Simulation summary

r²SCAN gives H at the coincidence interface of W(001) with TiN(001) (most stable interstitial site, one solute atom per 0.80 nm², matched at 8:9 surface cells, rotated by 45°, TiN strained by -0.2% and -0.2%) (remark: not checked against measurements; an idealized interface, with no sites tried inside the TiN) an E$_{seg}$ vs. interstitial solute in bulk W (E$_{seg}$ < 0: segregation favored) of -1.22 eV.